At the optB88-vdW//rev-vdW-DF2 level, NH3 adsorbed on Ru(10-15) precovered with 0.6 cymene per nm² (1.69 nm² cell, cymene: p-cymene) (remark: the same calculation in rev-vdW-DF2 missed its lab check on clean surfaces; the search may have missed a lower arrangement of the layer; the clean surface's cell may differ in width) shows an adsorption energy difference from the bare surface (positive if weaker) of 0.12 eV.

According to HSE06 hybrid DFT, Cu at the Y position in cubic Y<sub>2</sub>O<sub>3</sub> (charge +2, spin 1, on the Y site with 6 O at a mean 2.28 Å, about C1 symmetry, nucleus: O with 3 Y at 2.30 to 2.36 Å, with the most spin, mean of 2 alike) (remark: a lower, rearranged state exists) has an integrated p spin density inside the atomic PAW sphere of 0.682 electrons.

At the r2SCAN meta-GGA level, CdS (space group F-43m) (in tension along [111], other stresses relaxed) shows a lateral strain ε<sub>lat</sub> parallel to [1-10] at 1% axial extension of -0.3 %, a lateral strain ε<sub>lat</sub> parallel to [1-10] at 2.5% axial extension of -0.8 %, a lateral strain ε<sub>lat</sub> parallel to [1-10] at 5% axial extension of -1.5 %, a lateral strain ε<sub>lat</sub> parallel to [1-10] at 7.5% axial extension of -2.2 %, a lateral strain ε<sub>lat</sub> parallel to [1-10] at 10% axial extension of -2.8 % and a lateral strain ε<sub>lat</sub> parallel to [1-10] at 12.5% axial extension of -3.3 %.

At the transition-state theory on r²SCAN+rVV10 level, the reaction O-AlMe2* + H2O → O-AlMe(OH)* + CH4 (co-reactant's ligand exchange; following O-H* + AlMe3 → O-AlMe2* + CH4; the grafted Al is bonded to one O and one OH of the surface) on hydroxylated (0001) surface of hexagonal La<sub>2</sub>O<sub>3</sub> with 10.0 OH groups per nm² (slab model with a 1.20 nm² lateral cell) (remark: this method missed its lab check on barriers; a higher saddle may lie on the way; the barrier may be largely the molecule's release from another site) shows a log10 of the rate coefficient in s⁻¹ for crossing the barrier out of the adsorbed state at 400 °C of 5.1.

At the HSE06 ΔSCF on r²SCAN+rVV10 geometries level, an N atom (bonded to 2 C and Hf; N-C 1.45 Å, N-Hf 2.01 Å; one of 2 alike) of intact adsorbed Hf(NEtMe)4 on amorphous InGaZnO<sub>4</sub> with a surface OH density of 6.9 nm⁻² (adsorbed at a surface density of 0.43 × 10¹⁴ per cm²) (remark: its lab check passed, but had no case like this; one small patch, and a learned potential made the glass; the surface is metastable, as it has a lower form; at best metastable, as a reacted form is lower) shows a N 1s binding energy (referenced to the vacuum level of the adsorbate-free surface, calibrated to one measured line) of 402.62 eV.

According to HSE06-D3(BJ)//r²SCAN+rVV10, the reaction SiH2Cl* → SiHCl* + H* (decomposition of an adsorbed fragment; the group's H moves to a surface Ge atom that is two bonds from its site, and its Si atom bonds to a surface Ge atom that is two bonds from its site) at the two atoms of one dimer (Ge-SiH2Cl and Sn-Cl) on otherwise clean Ge(001)-2×1 (2.56 nm² cell) (remark: not checked against measurements; a state with two lone dangling bonds may have a lower, spin-polarized form; the reference surface relaxed to a lower form) has an E<sub>rxn</sub> of 0.38 eV.

According to r²SCAN+rVV10 on rev-vdW-DF2 geometries, an ordered monolayer of the thiol C12H23F3S (R-SH → RS* + ½ H2, R = 12,12,12-trifluorododecyl) on clean Ag(111) (remark: this kind of calculation missed its lab check; without the metal adatoms that real thiolates bind) has a packing density with the lowest energy per molecule among 3.47, 3.97 and 4.63 of 3.47 molecules/nm².

According to r2SCAN meta-GGA, a Ga atom (bonded to 5 O; to 4 O without the defect; 3.60 Å from the defect) at an O vacancy with one H 2.8 Å away (charge -1; as H on metal; the missing O was bonded to 3 In; the metals nearest to the vacant site are In at 1.6 Å, In at 1.8 Å, In at 2.3 Å, In at 3.2 Å and Ga at 3.6 Å) in amorphous 3:1:1 indium-gallium-zinc oxide (remark: not checked against measurements; a learned potential made the glass; it may ionize in a larger cell; metals trap two of the electrons, and in HSE06 such forms are almost never as stable as charge +1; without the cell's charged background, about 0.2 eV higher per unit of positive charge; with the core hole its sign may differ) has an initial-state Ga 1s core-level shift (CLS) from the mean Ga binding energy in the defect-free film of -0.18 eV and a Ga 1s BE shift (initial state only, same atom, defective minus pristine) of 0.04 eV.

At the transition-state theory on RPBE//r²SCAN+rVV10 level, the reaction Y-O-H* + SiCl4 → Y-O-SiCl3* + HCl (next cycle's ligand exchange; following O-H* + YCp3 → O-Y(C5H5)2* + CpH and then O-Y(C5H5)2* + H2O → O-Y(C5H5)(OH)* + CpH and then O-Y(C5H5)(OH)* + H2O → O-Y(OH)2* + CpH; the grafted Y is bonded to three O and one OH of the surface) on low-cristobalite SiO<sub>2</sub>(101) carrying 4.9 single (Q³) SiOH groups per 100 Å² (simulation box cross-sectional area: 1.63 nm2) (remark: r2SCAN+rVV10 missed its lab check on barriers; a barrierless path may exist; a higher saddle may lie on the way; a surface group had already gained or lost an atom, unlike in the equation; the starting fragment isn't quite the equation's) shows a log10(r/s⁻¹) per free site from the gas at 1 Torr and 200 °C of -5.4, a log10(r/s⁻¹) per free site from the gas at 1 Torr and 300 °C of -4.4 and a log10(r/s⁻¹) per free site from the gas at 1 Torr and 400 °C of -3.6.

At the r2SCAN meta-GGA level, an In atom (neighbours O at 2.11, 2.12 and 2.18 Å; nearest metal Zn at 2.85 Å; 1.72 Å from the defect) with the most spin in its sphere at an O vacancy with one H 2.7 Å away (charge 0; as H on metal; the missing O was bonded to 1 In and 2 Zn; the metals nearest to the vacant site are In at 1.7 Å, Zn at 2.2 Å, Zn at 2.5 Å, Zn at 2.6 Å and Zn at 3.1 Å) in amorphous In-Zn mixed oxide with a molar In-to-Zn ratio of 1:5 (remark: a learned potential made the glass; this form is never the stable one in HSE06) shows a s-like net spin within the atom's PAW radius of 0.132 electrons, a p component of the local spin magnetization in the PAW sphere of 0.100 electrons and a d-orbital spin population in the atom's PAW sphere of -0.001 electrons.

At the PBEsol at r²SCAN's lattice level, P at the N position complexed with the N self-interstitial in wurtzite GaN (space group P6<sub>3</sub>mc) (charge 0, Cs symmetry, local vibrational mode: the 3rd highest of 4, shared by the defect's N and P, in a phonon gap) (remark: its lab check passed, but had no case like this) shows a harmonic vibrational frequency of 380 cm^-1.

At the HSE06 hybrid DFT level, interstitial H near the interfaces of the ZrO<sub>2</sub>/SiO<sub>2</sub>/Si(001) structure (1.3 Å into the amorphous SiO2 from interface 1, the upper (001) face of Si against SiO2, bonded to 1 O at charge +1, bonded to 1 Si at charge -1) (remark: one site in one model; its rebonding leaves an atom further out short of a bond; this method missed its lab check) shows a (+1/0) charge transition level above the Si VBM of 0.52 eV, an E<sub>CBM</sub>(Si) − ε(+1/0) of 0.61 eV, a +1/0 trap level above the valence band edge of amorphous SiO<sub>2</sub> of 4.38 eV, a depth of the (+1/0) defect level below the conduction band edge of amorphous SiO<sub>2</sub> of 3.09 eV, a +1/0 trap level above the valence band edge of amorphous ZrO<sub>2</sub> of 3.61 eV and a depth of the (+1/0) defect level below the conduction band edge of amorphous ZrO<sub>2</sub> of 1.45 eV.

According to r²SCAN+rVV10, 14.9 O/nm² adsorbed on the initially bare 4H-SiC (11-20) surface (periodic surface cell, 1.07 nm² in area) (remark: a lower structure may exist; a rebuilt layer, which a real surface needn't reach; from a provisional projection) has an average O–Si ICOHP of added O bonded to 2 Si of -8.76 eV and a mean O-Si bond order (ICOBI) for added O bonded to 2 Si of 0.77.

According to PBEsol on r²SCAN geometries, Bi at the Co position in cubic CoSi<sub>2</sub> (space group Fm-3m) (chemical potentials bounded by the elemental phases or spontaneous vacancy formation, competing compounds not considered) (remark: not checked against measurements) has a dissolution energy of Bi from bulk Bi (Co-rich) of 5.24 eV and a dissolution energy of Bi from bulk Bi (Si-rich) of 3.51 eV.

At the harmonic transition-state theory on RPBE//rev-vdW-DF2 level, NiI<sub>2</sub>_ads → NiI_ads + I_ads on aluminum-terminated Ni<sub>2</sub>Al<sub>3</sub>(10-11) shows a log10 k<sub>fwd</sub> (s⁻¹) at 200 °C of 12.0, a log10 k<sub>fwd</sub> (s⁻¹) at 300 °C of 12.0, a log10 k<sub>fwd</sub> (s⁻¹) at 400 °C of 12.1 and a 300 °C reverse rate constant per site at unit coverages, log10(k/s⁻¹) of 10.7.

At the PBEsol ΔSCF on r²SCAN+rVV10 geometries level, a Cl atom (bonded to Si; accepting an H bond from O) of intact adsorbed SiH2Cl2 on hydroxylated anatase TiO<sub>2</sub>(001) surface (4.7 terminal OH/nm²) (adsorbed at a surface density of 0.78 × 10¹⁴ per cm²) (remark: not checked against measurements; the real surface's full reconstruction is left out; partly dissociated, with a bond stretched by over 18%) shows a ΔBE(Cl 2p3/2) vs. Cl bonded to Si in SiH<sub>2</sub>Cl<sub>2</sub>(g) of -1.16 eV.

According to HISS, silicon substituted for carbon near the interface of SiO<sub>2</sub> with the (1-100) face of 4H-SiC (site coordinated to 4 Si in the 4H-SiC layer, at a distance of 5.6 Å from interface 1) (remark: one site in one model; the same calculation in HSE06 missed its lab check) has a (+2/+1) charge transition level above the VBM of 4H-SiC of 0.03 eV and a (+1/0) charge transition level above the VBM of 4H-SiC of 0.61 eV.

At the r2SCAN meta-GGA level, an O vacancy with extra SH, near the a-Al<sub>2</sub>O<sub>3</sub>/a-InGaZnO<sub>4</sub> interface (in the amorphous Al<sub>2</sub>O<sub>3</sub>, 0.6 Å away from interface 1) (remark: one site in one model; a metastable level in HSE06; the glass itself may hold the carrier; the passivant doesn't stay bonded at the defect; the defect moves or rebonds away from this site; includes a wider rearrangement of the stack; an unsure charge correction; its depth differs with its charge; the same calculation in HSE06 missed its lab check) shows a +5/+4 trap level above the valence band edge of amorphous InGaZnO<sub>4</sub> of 0.68 eV.

At the HSE06 hybrid DFT level, Tc at the Zr position in monoclinic ZrO<sub>2</sub> (total magnetization (μB): 2 for q = +1, 3 for q = 0) (remark: from an extrapolated curve; such barriers missed their lab check, and real ones can be far lower) shows an E<sub>b</sub>,n (classical, CC diagram, q = +1 before capture) of 0.80 eV.

At the r²SCAN on HSE06 geometries level, La at the Hf position complexed with W at the Hf position in baddeleyite-type HfO<sub>2</sub> (charge 0, spin 1/2, about C1 symmetry, nucleus: O with 1 W at 1.94 Å and 2 Hf at 2.16 to 2.17 Å, 1.94 Å from the atom with the most spin) (remark: in a test radical the isotropic part was over 25% off the all-electron value) shows a ¹⁷O Fermi contact term of -1.09 MHz and a ¹⁷O dipolar hyperfine coupling T (A∥ = a<sub>iso</sub> + 2T) of -5.47 MHz.

According to r2SCAN meta-GGA, a Zn atom (bonded to 4 O; to 5 O without the defect; 3.75 Å from the defect) at an O vacancy holding one H (charge -1; as H on metal; the missing O was bonded to 2 In and 2 Zn; nearest metals Zn at 1.9 Å, In at 2.1 Å, In at 2.3 Å, Zn at 2.7 Å and Zn at 3.2 Å) in amorphous In-Zn mixed oxide with a molar In-to-Zn ratio of 1:2 (remark: such values missed their lab check; a learned potential made the glass; it may ionize in a larger cell; metals trap two of the electrons, and in HSE06 such forms are almost never as stable as charge +1) has a QCC C_Q for Zn-67 of 23.0 MHz and a quadrupolar asymmetry of 0.84.

At the HSE06 on r²SCAN geometries level, an O atom (bonded to 1 In, 2 Ga and 1 Zn; 3.74 Å from the defect) at an O vacancy holding one H (charge -1; as H on metal; the missing O was bonded to 1 In, 1 Ga and 1 Zn; nearest metals Zn at 2.2 Å, Ga at 2.2 Å, In at 2.5 Å, Ga at 2.8 Å and Zn at 3.1 Å) in amorphous 1:4:1 indium-gallium-zinc oxide (remark: such values missed their lab check; a learned potential made the glass; it may ionize in a larger cell; metals trap two of the electrons, and in HSE06 such forms are almost never as stable as charge +1) shows a ¹⁷O quadrupole coupling constant (C_Q) of 3.22 MHz.

According to HSE06 hybrid DFT, Nb at the Al position in alpha-Al<sub>2</sub>O<sub>3</sub> (total magnetization (μB): 2 for q = 0, 3 for q = -1) (remark: such values missed their lab check) has an emission FWHM at 0 K for hole capture in charge state -1 of 0.74 eV.

At the PBEsol on r²SCAN+rVV10 geometries level, a periodic stack of TiO<sub>2</sub> and HfO<sub>2</sub> (101) layers sharing one rutile lattice (P21/c phase, 3/1 stacking of cation planes, no applied stress, in the undistorted rutile frame) (remark: not checked against measurements; the rutile cell can't hold a distortion that may lower it) shows a mean Born effective charge Z*<sub>aa</sub> of Ti of 6.06 e, an average Ti Born charge Z* parallel to b of 6.26 e, an average dynamical effective charge of titanium in the c direction of 6.96 e, a mean Born effective charge Z*<sub>aa</sub> of Hf of 5.50 e, an average Hf Born charge Z* parallel to b of 5.44 e and an average dynamical effective charge of hafnium in the c direction of 7.74 e.